Relaxed structures from a DFT study of interstitial P in Ge4Se3S (P-1)

They can include metastable forms and reference structures, such as a clean host or a free molecule. Learned potentials proposed many of the starting structures, and made any amorphous part.

A periodic cell (Ge32PS8Se24, charge -3), relaxed in HSE06:
65
Lattice="-11.7588 0.0165 -0.0215 3.5389 -2.9523 -10.8487 -3.7098 -11.5476 0.0072" pbc="T T T"
Se -8.926 -13.165 -9.909
Ge -11.485 -13.406 -9.577
Ge -7.203 -7.58 -9.553
Ge -3.338 -10.723 -9.467
Ge -1.115 -7.616 -9.51
Ge -9.1 -10.748 -9.401
Ge 1.286 -4.742 -9.39
Se -2.484 -13.765 -9.256
Se 0.064 -10.867 -9.267
Se -3.594 -8.197 -9.291
Ge -5.604 -13.578 -9.158
Se -5.879 -11.014 -9.224
Se -9.652 -7.782 -9.245
Se -1.258 -5.117 -9.156
Se -7.134 -5.044 -9.195
Ge -4.544 -4.973 -9.203
P -3.756 -3.052 -7.989
S -2.781 -10.916 -7.123
Se -6.714 -8.159 -7.091
S -8.765 -11.154 -7.027
Se -0.706 -7.918 -7.033
S -4.426 -5.714 -6.961
S -10.045 -4.963 -7.028
Se -7.449 -2.208 -7.036
Ge -2.544 -13.295 -6.801
Ge -6.438 -10.649 -6.769
Ge -12.223 -10.426 -6.821
Ge -4.187 -7.989 -6.824
Ge -9.962 -7.389 -6.807
Se -1.267 -1.939 -6.753
Ge -7.633 -4.723 -6.726
Ge -2.232 -4.485 -6.704
Ge -5.045 -1.899 -6.28
Ge -2.082 -6.933 -4.272
Ge -10.181 -9.739 -4.2
Ge -4.342 -9.741 -4.168
Ge 0.44 -3.947 -4.16
Ge -8.937 -1.148 -4.195
S -2.006 -9.313 -4.096
Ge -7.897 -6.94 -4.145
Ge -3.089 -1.118 -4.071
Ge -5.496 -3.938 -4.031
Se -11.311 -6.471 -3.894
S -7.813 -9.336 -3.765
S -8.918 -3.561 -3.817
Se -4.262 -12.276 -3.722
Se -10.166 -12.239 -3.675
Se -5.416 -6.495 -3.741
S -3.124 -3.527 -3.745
Se -10.739 -9.332 -1.776
Se -2.46 -6.482 -1.685
Se -8.383 -6.438 -1.666
Se -11.857 -3.589 -1.664
Se -9.388 -0.727 -1.709
Se -4.837 -9.378 -1.618
Se -6.013 -3.538 -1.554
Se -3.547 -0.662 -1.561
Ge -13.253 -9.731 -1.503
Ge -7.36 -9.672 -1.38
Ge -10.88 -6.824 -1.392
Ge -2.598 -3.973 -1.363
Ge -8.538 -3.897 -1.418
Ge -4.922 -6.884 -1.242
Ge -0.122 -1.062 -1.244
Ge -6.035 -1.01 -1.124

A periodic cell (Ge32PS8Se24, charge +3), relaxed in DD-RSH-CAM:
65
Lattice="-11.7588 0.0165 -0.0215 3.5389 -2.9523 -10.8487 -3.7098 -11.5476 0.0072" pbc="T T T"
Ge -11.883 -13.326 -9.714
Ge 1.133 -4.641 -9.737
Ge -5.913 -13.377 -9.553
Ge -1.11 -7.57 -9.59
Ge -9.315 -10.573 -9.462
Ge -3.457 -10.555 -9.431
Ge -6.98 -7.689 -9.427
Se -8.413 -13.776 -9.251
Se -2.619 -13.687 -9.297
Se -9.465 -8.034 -9.26
Se -3.609 -7.977 -9.276
Se -1.322 -5.047 -9.263
Ge -4.514 -4.736 -9.343
Se -5.982 -10.851 -9.204
Se -0.102 -10.848 -9.236
Se -7.073 -5.132 -9.102
S -10.237 -5.064 -7.282
S -8.886 -10.918 -7.082
S -3.035 -10.843 -7.062
Se -0.715 -7.928 -7.06
Se -7.737 -2.072 -7.09
Se -6.579 -7.949 -6.951
S -4.118 -5.097 -7.002
Ge -8.103 -4.432 -7.048
Se -1.805 -2.153 -7.029
Ge -9.978 -7.511 -6.797
Ge -8.797 -13.313 -6.739
Ge -2.988 -13.267 -6.734
Ge -6.51 -10.511 -6.705
Ge -0.669 -10.452 -6.734
Ge -4.056 -7.516 -6.726
Ge -1.729 -4.693 -6.716
P -7.681 -4.744 -4.709
Ge -12.661 -12.552 -4.18
Ge -4.297 -9.755 -4.157
Ge -10.326 -9.61 -4.153
Ge -5.257 -3.997 -4.158
Ge -2.963 -1.296 -4.236
Ge -1.984 -6.989 -4.14
Ge 0.076 -3.942 -4.125
Se -4.222 -12.288 -3.872
Se -10.173 -12.165 -3.882
Se -11.256 -6.444 -3.877
S -1.917 -9.403 -3.81
S -7.888 -9.179 -3.827
Se -5.184 -6.558 -3.776
S -2.663 -3.656 -3.784
Ge -7.584 -6.915 -3.706
S -9.073 -3.591 -3.708
Se -10.786 -9.295 -1.65
Se -5.863 -3.567 -1.685
Se -9.397 -0.709 -1.668
Se -3.546 -0.675 -1.724
Se -4.832 -9.402 -1.62
Se -2.318 -6.523 -1.603
Se -11.697 -3.568 -1.602
Se -8.324 -6.481 -1.471
Ge -13.285 -9.713 -1.435
Ge -7.358 -9.714 -1.357
Ge -10.949 -6.782 -1.358
Ge -2.45 -3.96 -1.381
Ge -0.14 -1.054 -1.366
Ge -6.035 -1.022 -1.384
Ge -4.778 -6.903 -1.153
Ge -8.253 -3.975 -0.973

A periodic cell (Ge32PS8Se24, charge +2, net moment 1 μB), relaxed in DD-RSH-CAM:
65
Lattice="-11.7588 0.0165 -0.0215 3.5389 -2.9523 -10.8487 -3.7098 -11.5476 0.0072" pbc="T T T"
Ge -4.8 -4.536 -10.019
Ge -11.84 -13.359 -9.579
Ge -5.882 -13.419 -9.496
Ge -9.345 -10.429 -9.486
Ge -1.105 -7.673 -9.494
Ge -6.996 -7.56 -9.53
Ge 1.214 -4.759 -9.468
Ge -3.45 -10.566 -9.414
Se -2.58 -13.748 -9.257
Se -1.308 -5.14 -9.297
Se -8.433 -13.667 -9.25
Se -5.961 -10.904 -9.177
Se -0.117 -10.849 -9.231
Se -3.595 -8.027 -9.209
Se -9.498 -7.882 -9.237
Se -7.172 -5.022 -9.224
S -3.934 -5.246 -7.166
S -8.954 -10.678 -7.105
S -10.364 -5.014 -7.085
S -3.01 -10.899 -7.038
Se -0.716 -7.979 -6.985
Se -6.548 -7.928 -7.015
Se -1.729 -2.269 -7.001
Se -7.738 -2.084 -7.014
Ge -8.933 -13.167 -6.815
Ge -1.323 -4.784 -6.756
Ge -7.728 -4.645 -6.757
Ge -2.938 -13.315 -6.744
Ge -6.582 -10.456 -6.704
Ge -0.631 -10.52 -6.718
Ge -4.041 -7.709 -6.697
Ge -10.015 -7.388 -6.707
P -5.337 -4.078 -6.219
Ge -10.265 -9.684 -4.156
Ge -11.31 -4.003 -4.168
Ge -8.972 -1.186 -4.213
Ge -3.063 -1.217 -4.153
Ge -4.314 -9.82 -4.121
Ge -1.985 -7.015 -4.131
Ge -7.933 -6.912 -4.126
Se -10.173 -12.257 -3.924
Ge -4.968 -4.345 -3.885
S -8.919 -3.594 -3.879
Se -4.279 -12.356 -3.792
S -1.945 -9.421 -3.756
S -7.877 -9.299 -3.798
Se -11.222 -6.54 -3.833
Se -5.293 -6.701 -3.727
S -2.836 -3.66 -3.648
Se -5.964 -3.574 -1.819
Se -3.573 -0.664 -1.666
Se -4.866 -9.457 -1.611
Se -10.754 -9.384 -1.636
Se -2.373 -6.565 -1.575
Se -8.329 -6.447 -1.613
Se -11.73 -3.636 -1.629
Se -9.453 -0.691 -1.606
Ge -8.511 -3.939 -1.535
Ge -6.044 -1.015 -1.463
Ge -13.281 -9.666 -1.391
Ge -7.413 -9.677 -1.415
Ge -10.83 -6.853 -1.297
Ge -0.203 -1.129 -1.268
Ge -2.438 -4.063 -1.164
Ge -4.853 -6.969 -1.128

A periodic cell (Ge32PS8Se24, charge +1), relaxed in DD-RSH-CAM:
65
Lattice="-11.7588 0.0165 -0.0215 3.5389 -2.9523 -10.8487 -3.7098 -11.5476 0.0072" pbc="T T T"
Ge -4.716 -4.591 -9.855
Ge -7.008 -7.525 -9.552
Ge -11.791 -13.371 -9.518
Ge -5.884 -13.424 -9.483
Ge -1.094 -7.695 -9.5
Ge 1.207 -4.743 -9.474
Ge -3.478 -10.601 -9.387
Ge -9.358 -10.353 -9.418
Se -2.549 -13.727 -9.268
Se -9.522 -7.788 -9.293
Se -1.319 -5.162 -9.346
Se -8.402 -13.706 -9.202
Se -0.127 -10.847 -9.233
Se -3.589 -8.057 -9.23
Se -7.132 -5 -9.207
Se -6.001 -10.914 -9.143
S -3.954 -5.274 -7.233
S -9.08 -10.465 -7.073
S 1.285 -4.977 -7.08
S -2.998 -10.914 -7.028
Se -0.7 -7.994 -6.995
Se -6.548 -7.89 -7.036
Se -1.689 -2.31 -7.004
Se -7.688 -2.088 -6.985
Ge -2.91 -13.338 -6.756
Ge -10.002 -7.339 -6.756
Ge -1.257 -4.836 -6.791
Ge -8.815 -13.148 -6.713
Ge -0.608 -10.538 -6.727
Ge -6.729 -10.404 -6.682
Ge -4.042 -7.698 -6.732
Ge -7.675 -4.693 -6.72
P -5.334 -4.082 -6.256
Ge -10.286 -9.684 -4.164
Ge -11.325 -4.009 -4.169
Ge -8.982 -1.18 -4.226
Ge -3.048 -1.239 -4.169
Ge -4.319 -9.824 -4.134
Ge -1.995 -7.011 -4.135
Ge -7.938 -6.919 -4.124
Se -10.179 -12.248 -3.922
Ge -4.972 -4.375 -3.933
S -8.939 -3.6 -3.89
Se -4.269 -12.362 -3.795
S -1.954 -9.413 -3.758
S -7.892 -9.305 -3.802
Se -11.231 -6.541 -3.82
Se -5.291 -6.726 -3.718
S -2.841 -3.684 -3.659
Se -5.974 -3.579 -1.87
Se -3.57 -0.671 -1.675
Se -4.868 -9.47 -1.62
Se -10.758 -9.395 -1.632
Se -2.38 -6.57 -1.571
Se -8.334 -6.449 -1.612
Se -11.74 -3.632 -1.637
Se -9.431 -0.707 -1.614
Ge -8.517 -3.932 -1.546
Ge -6.044 -1.019 -1.462
Ge -13.283 -9.701 -1.388
Ge -7.413 -9.69 -1.417
Ge -10.833 -6.864 -1.281
Ge -0.175 -1.119 -1.272
Ge -2.455 -4.063 -1.176
Ge -4.856 -6.986 -1.13

A periodic cell (Ge32PS8Se24, net moment 1 μB), relaxed in DD-RSH-CAM:
65
Lattice="-11.7588 0.0165 -0.0215 3.5389 -2.9523 -10.8487 -3.7098 -11.5476 0.0072" pbc="T T T"
Ge -11.785 -13.383 -9.582
Ge -6.962 -7.672 -9.603
Ge -5.873 -13.411 -9.525
Ge -1.072 -7.637 -9.516
Se -7.027 -5.121 -9.475
Ge -4.497 -4.774 -9.483
Ge 1.315 -4.771 -9.514
Ge -9.313 -10.579 -9.446
Ge -3.425 -10.563 -9.412
Se -9.455 -8.047 -9.268
Se -8.372 -13.788 -9.245
Se -2.519 -13.787 -9.204
Se -5.957 -10.882 -9.219
Se -0.084 -10.884 -9.2
Se -3.563 -8.025 -9.17
Se -1.192 -5.107 -9.215
S -9.944 -5.141 -7.189
S -8.871 -10.915 -7.06
Se -6.558 -7.947 -7.075
S -4.112 -5.112 -7.089
Se -7.636 -2.201 -7.105
S -2.986 -10.913 -7.04
Se -0.642 -7.969 -7.009
Ge -7.579 -4.734 -7.004
Se -1.762 -2.179 -7.011
Ge -9.875 -7.538 -6.771
Ge -8.812 -13.335 -6.739
Ge -2.938 -13.319 -6.677
Ge -12.361 -10.497 -6.718
Ge -6.492 -10.504 -6.725
Ge -4.062 -7.499 -6.661
Ge -1.727 -4.722 -6.707
S -8.046 -4.411 -4.489
Ge -10.137 -9.794 -4.152
Ge -5.493 -3.985 -4.183
Ge -4.363 -9.708 -4.136
Ge -7.932 -6.992 -4.126
Ge -2.07 -6.862 -4.102
Ge -3.076 -1.248 -4.149
Ge -12.761 -12.544 -4.003
Ge 0.164 -3.875 -3.998
Se -5.387 -6.555 -3.859
Se -10.23 -12.32 -3.799
Se -4.283 -12.258 -3.821
S -7.78 -9.562 -3.771
S -1.991 -9.279 -3.783
Se -11.321 -6.39 -3.822
S -2.892 -3.626 -3.784
P -9.301 -3.318 -3.305
Se -10.775 -9.325 -1.679
Se -5.974 -3.633 -1.664
Se -4.881 -9.381 -1.639
Se -8.358 -6.499 -1.63
Se -2.5 -6.441 -1.597
Se -3.524 -0.804 -1.62
Se -9.508 -0.514 -1.579
Se -11.951 -3.502 -1.544
Ge -7.4 -9.806 -1.424
Ge -13.318 -9.533 -1.432
Ge -2.707 -3.88 -1.424
Ge -10.862 -6.819 -1.337
Ge -4.989 -6.848 -1.337
Ge -6.026 -1.116 -1.3
Ge -0.253 -0.971 -1.286
Ge -8.399 -4.041 -1.077

A periodic cell (Ge32PS8Se24, charge -1), relaxed in DD-RSH-CAM:
65
Lattice="-11.7588 0.0165 -0.0215 3.5389 -2.9523 -10.8487 -3.7098 -11.5476 0.0072" pbc="T T T"
Ge -9.338 -10.539 -9.865
Ge -5.769 -13.552 -9.579
Ge -11.76 -13.379 -9.592
Ge -6.931 -7.69 -9.554
Ge -1.032 -7.675 -9.54
Ge -4.468 -4.975 -9.463
Se -5.818 -10.997 -9.364
Ge -3.299 -10.653 -9.447
Ge 1.383 -4.715 -9.432
Se -8.275 -14.005 -9.304
Se -2.505 -13.716 -9.263
Se -9.421 -8.062 -9.277
Se -3.521 -8.086 -9.282
Se -0.028 -10.885 -9.217
Se -7.015 -5.178 -9.233
Se -1.145 -5.135 -9.248
P -8.502 -11.187 -7.658
S -3.129 -10.897 -7.091
Se -6.473 -8.107 -7.075
S -4.022 -5.252 -7.096
S -10.003 -4.949 -7.126
Se -7.553 -2.176 -7.107
Se -0.634 -7.978 -7.028
Se -1.736 -2.259 -7.048
Ge -6.217 -10.657 -6.897
Ge -5.002 -1.938 -6.876
Ge -3.957 -7.668 -6.784
Ge -9.831 -7.61 -6.776
Ge -1.65 -4.807 -6.753
Ge -7.658 -4.704 -6.765
Ge -2.939 -13.262 -6.735
Ge -12.246 -10.525 -6.724
S -9.732 -10.153 -6.381
Ge -4.323 -9.771 -4.174
Ge -1.979 -6.995 -4.244
Ge -11.306 -3.974 -4.179
Ge -5.452 -3.975 -4.18
Ge -3.124 -1.159 -4.197
Ge -8.986 -1.146 -4.159
Ge -7.929 -6.943 -4.129
Se -4.295 -12.311 -3.855
Ge -10.292 -9.699 -3.866
Se -11.238 -6.53 -3.861
Se -5.399 -6.528 -3.871
Se -10.182 -12.263 -3.765
S -1.944 -9.376 -3.799
S -8.931 -3.566 -3.83
S -3.071 -3.565 -3.839
S -7.89 -9.329 -3.684
Se -4.851 -9.383 -1.667
Se -2.472 -6.457 -1.747
Se -11.848 -3.594 -1.686
Se -5.963 -3.61 -1.671
Se -9.433 -0.686 -1.658
Se -3.538 -0.701 -1.67
Se -8.339 -6.434 -1.636
Ge -2.622 -3.933 -1.469
Ge -13.316 -9.689 -1.409
Ge -7.364 -9.717 -1.358
Se -10.788 -9.349 -1.383
Ge -4.958 -6.851 -1.375
Ge -8.489 -3.908 -1.449
Ge -10.847 -6.796 -1.319
Ge -6.03 -1.099 -1.302
Ge -0.168 -1.082 -1.345

A periodic cell (Ge32PS8Se24, charge -3), relaxed in DD-RSH-CAM:
65
Lattice="-11.7588 0.0165 -0.0215 3.5389 -2.9523 -10.8487 -3.7098 -11.5476 0.0072" pbc="T T T"
Se -8.925 -13.165 -9.901
Ge -11.492 -13.404 -9.588
Ge -7.204 -7.583 -9.565
Ge -3.331 -10.729 -9.47
Ge -1.115 -7.619 -9.522
Ge -9.099 -10.739 -9.399
Ge 1.292 -4.751 -9.395
Se -2.485 -13.765 -9.26
Se 0.06 -10.862 -9.267
Se -3.596 -8.199 -9.294
Ge -5.599 -13.579 -9.165
Se -5.88 -11.015 -9.228
Se -9.657 -7.787 -9.242
Se -1.257 -5.115 -9.155
Se -7.137 -5.044 -9.195
Ge -4.544 -4.976 -9.208
P -3.758 -3.048 -7.99
S -2.784 -10.916 -7.116
Se -6.715 -8.159 -7.091
S -8.77 -11.145 -7.02
Se -0.711 -7.914 -7.033
S -4.425 -5.71 -6.959
S -10.045 -4.962 -7.025
Se -7.459 -2.202 -7.037
Ge -2.541 -13.295 -6.793
Ge -6.438 -10.652 -6.762
Ge -12.224 -10.423 -6.809
Ge -4.183 -7.988 -6.818
Ge -9.964 -7.388 -6.792
Se -1.269 -1.938 -6.75
Ge -7.633 -4.722 -6.715
Ge -2.23 -4.488 -6.693
Ge -5.052 -1.893 -6.271
Ge -2.081 -6.933 -4.283
Ge -10.181 -9.738 -4.209
Ge -4.341 -9.745 -4.177
Ge -7.898 -6.94 -4.156
Ge 0.441 -3.948 -4.169
Ge -8.937 -1.153 -4.207
S -2.002 -9.318 -4.096
Ge -3.091 -1.119 -4.081
Ge -5.497 -3.935 -4.037
Se -11.308 -6.473 -3.895
S -7.812 -9.337 -3.773
S -8.913 -3.565 -3.823
Se -4.258 -12.28 -3.722
Se -10.164 -12.242 -3.675
Se -5.414 -6.496 -3.742
S -3.124 -3.528 -3.75
Se -10.739 -9.333 -1.778
Se -2.457 -6.482 -1.686
Se -8.38 -6.438 -1.667
Se -11.853 -3.592 -1.662
Se -9.382 -0.731 -1.711
Se -4.837 -9.379 -1.619
Se -3.545 -0.662 -1.562
Ge -13.258 -9.733 -1.509
Se -6.01 -3.536 -1.549
Ge -7.364 -9.668 -1.38
Ge -10.88 -6.823 -1.38
Ge -2.598 -3.97 -1.359
Ge -8.539 -3.894 -1.414
Ge -4.921 -6.884 -1.231
Ge -0.12 -1.06 -1.232
Ge -6.035 -1.007 -1.109

A periodic cell (Ge32PS8Se24, net moment 1 μB), relaxed in HSE06:
65
Lattice="-11.7588 0.0165 -0.0215 3.5389 -2.9523 -10.8487 -3.7098 -11.5476 0.0072" pbc="T T T"
Ge -4.612 -4.661 -9.777
Ge -1.004 -7.746 -9.554
Ge -6.986 -7.589 -9.566
Ge -11.736 -13.409 -9.521
Ge -5.86 -13.438 -9.52
Ge -3.416 -10.722 -9.434
Ge -9.332 -10.448 -9.443
Ge 1.451 -4.839 -9.432
Se -3.505 -8.199 -9.291
Se -9.486 -7.906 -9.251
Se -1.06 -5.198 -9.33
Se -8.363 -13.755 -9.23
Se -2.463 -13.832 -9.242
Se -5.956 -10.937 -9.187
Se -0.089 -10.897 -9.201
Se -7.035 -5.074 -9.21
P -3.713 -5.397 -7.562
S -2.968 -10.98 -7.07
S -8.931 -10.689 -7.107
Se -6.489 -7.939 -7.073
S -10.124 -5.081 -7.099
Se -1.689 -2.314 -7.054
Se -0.676 -8.013 -7.026
Se -7.623 -2.152 -7.019
Ge -3.963 -7.713 -6.871
Ge -1.425 -4.845 -6.864
Ge 0.813 -1.849 -6.759
Ge -8.794 -13.26 -6.742
Ge -12.356 -10.542 -6.736
Ge -6.577 -10.464 -6.723
Ge -9.938 -7.454 -6.737
Ge -7.521 -4.718 -6.702
S -4.968 -4.3 -6.387
Ge -2.026 -6.953 -4.151
Ge -11.296 -3.975 -4.158
Ge -8.96 -1.205 -4.185
Ge -4.367 -9.752 -4.137
Ge -10.238 -9.746 -4.128
Ge -7.913 -6.919 -4.12
Ge -3.137 -1.176 -4.093
Se -11.256 -6.515 -3.853
Ge -5.432 -3.978 -3.873
Se -10.175 -12.302 -3.783
Se -4.326 -12.295 -3.831
S -1.984 -9.359 -3.794
S -7.86 -9.336 -3.794
Se -5.384 -6.506 -3.763
S -8.912 -3.596 -3.77
S -3.07 -3.574 -3.68
Se -11.823 -3.594 -1.66
Se -9.456 -0.669 -1.694
Se -10.768 -9.37 -1.644
Se -4.883 -9.39 -1.643
Se -8.355 -6.46 -1.629
Se -2.449 -6.476 -1.642
Se -3.563 -0.661 -1.609
Ge -13.296 -9.682 -1.45
Ge -7.408 -9.68 -1.419
Ge -8.51 -3.931 -1.387
Se -5.984 -3.579 -1.411
Ge -4.937 -6.876 -1.29
Ge -10.852 -6.845 -1.345
Ge -2.567 -3.951 -1.339
Ge -0.187 -1.085 -1.344
Ge -6.054 -1.035 -1.276

A periodic cell (Ge32PS8Se24, charge -1), relaxed in DD-RSH-CAM:
65
Lattice="-11.7588 0.0165 -0.0215 3.5389 -2.9523 -10.8487 -3.7098 -11.5476 0.0072" pbc="T T T"
Ge -11.779 -13.376 -9.572
Ge -6.963 -7.679 -9.555
Ge -5.883 -13.41 -9.507
Ge -1.093 -7.641 -9.477
Se -7.021 -5.126 -9.491
Ge -4.493 -4.786 -9.464
Ge 1.314 -4.775 -9.495
Ge -9.321 -10.567 -9.425
Ge -3.429 -10.559 -9.383
Se -8.376 -13.789 -9.216
Se -2.513 -13.79 -9.182
Se -5.961 -10.88 -9.188
Se -0.088 -10.881 -9.181
Se -9.471 -8.041 -9.238
Se -1.199 -5.108 -9.185
Se -3.579 -8.035 -9.105
S -9.92 -5.146 -7.19
S -4.107 -5.115 -7.053
Se -7.627 -2.212 -7.109
S -8.878 -10.909 -7.044
S -2.98 -10.927 -7.013
Se -0.651 -7.964 -6.981
Se -6.571 -7.946 -7.012
Ge -7.517 -4.776 -7.008
Se -1.756 -2.18 -6.997
Ge -8.823 -13.329 -6.715
Ge -2.926 -13.333 -6.655
Ge -12.357 -10.5 -6.694
Ge -6.503 -10.502 -6.694
Ge -9.88 -7.532 -6.744
Ge -1.728 -4.721 -6.678
Ge -4.071 -7.497 -6.608
S -8.077 -4.321 -4.493
Ge -10.152 -9.771 -4.109
Ge -4.401 -9.685 -4.099
Ge -7.978 -6.865 -4.098
Ge -2.093 -6.823 -4.068
Ge -5.563 -3.951 -4.149
Ge -3.111 -1.229 -4.117
Ge -12.807 -12.536 -3.998
Ge 0.167 -3.836 -3.955
Se -10.256 -12.299 -3.767
Se -4.314 -12.233 -3.805
S -2.028 -9.239 -3.756
Se -5.416 -6.514 -3.824
Se -11.336 -6.369 -3.799
S -2.921 -3.594 -3.761
S -7.807 -9.526 -3.747
P -9.307 -3.288 -3.216
Se -4.905 -9.357 -1.604
Se -10.794 -9.297 -1.641
Se -8.388 -6.414 -1.596
Se -2.53 -6.406 -1.57
Se -6.022 -3.607 -1.635
Se -3.546 -0.776 -1.59
Se -9.534 -0.47 -1.569
Se -11.992 -3.478 -1.51
Ge -7.433 -9.776 -1.42
Ge -13.341 -9.501 -1.411
Ge -2.751 -3.839 -1.405
Ge -10.879 -6.784 -1.319
Ge -5.019 -6.817 -1.312
Ge -6.05 -1.096 -1.282
Ge -0.281 -0.939 -1.273
Ge -8.472 -3.936 -1.009

A periodic cell (Ge32PS8Se24, charge +2, atomic moments summing to 0.6 μB), relaxed in r2SCAN+rVV10:
65
Lattice="-11.7588 0.0165 -0.0215 3.5389 -2.9523 -10.8487 -3.7098 -11.5476 0.0072" pbc="T T T"
Ge -11.861 -13.294 -9.726
Ge 1.19 -4.666 -9.673
Ge -5.889 -13.402 -9.562
Ge -1.042 -7.595 -9.576
Ge -3.443 -10.589 -9.467
Ge -9.312 -10.58 -9.442
Ge -6.96 -7.69 -9.414
Se -8.389 -13.812 -9.251
Se -2.582 -13.711 -9.266
Se -3.55 -8.017 -9.265
Ge -4.502 -4.772 -9.342
Se -5.967 -10.871 -9.229
Se -0.094 -10.824 -9.228
Se -9.43 -8.046 -9.207
Se -1.275 -5.076 -9.24
Se -7.046 -5.133 -9.085
S -10.172 -5.049 -7.209
S -8.851 -10.949 -7.056
S -3.019 -10.844 -7.079
Se -7.705 -2.016 -7.142
Se -0.682 -7.919 -7.046
S -4.1 -5.103 -6.992
Ge -8.024 -4.378 -6.993
Se -1.785 -2.175 -7.038
Se -6.549 -8.001 -6.947
Ge -8.787 -13.343 -6.745
Ge -2.976 -13.257 -6.717
Ge -6.456 -10.573 -6.709
Ge -0.643 -10.451 -6.722
Ge -9.948 -7.497 -6.726
Ge -4.045 -7.517 -6.67
Ge -1.7 -4.705 -6.704
P -7.686 -4.624 -4.652
Ge -12.676 -12.531 -4.159
Ge -10.157 -9.792 -4.166
Ge -2.996 -1.313 -4.156
Ge -4.348 -9.741 -4.132
Ge -2.032 -6.957 -4.089
Ge -5.301 -4.065 -4.115
Ge 0.058 -3.933 -4.096
Ge -7.796 -7.083 -4.049
Se -10.171 -12.318 -3.852
Se -4.246 -12.275 -3.854
Se -5.279 -6.621 -3.851
Se -11.29 -6.424 -3.875
S -7.782 -9.587 -3.769
S -1.964 -9.379 -3.808
S -2.662 -3.696 -3.791
S -9.086 -3.451 -3.712
Se -10.763 -9.342 -1.688
Se -5.85 -3.675 -1.65
Se -9.437 -0.672 -1.664
Se -4.849 -9.419 -1.616
Se -8.298 -6.576 -1.617
Se -2.391 -6.514 -1.581
Se -11.713 -3.565 -1.576
Se -3.532 -0.819 -1.635
Ge -13.27 -9.679 -1.452
Ge -7.38 -9.82 -1.389
Ge -10.846 -6.83 -1.376
Ge -2.478 -3.957 -1.382
Ge -0.165 -1.048 -1.352
Ge -4.887 -6.896 -1.287
Ge -6.031 -1.14 -1.343
Ge -8.215 -4.166 -0.854
